Simulation summary

According to HSE06, β-HfMo2O8 (+1.5% uniaxial strain parallel to [100]) has a calculated direct gap Eg,dir of 4.555 eV, an E_strain of 0.846 meV atom⁻¹ and a uniaxial stress (tension positive) of 1.423 GPa.

According to r2SCAN0, beryllium zinc selenide (BeZn3Se4) (Pm) (+2.4% (010) biaxial strain, out-of-plane dimension fixed) has a calculated direct gap Eg,dir of 3.601 eV.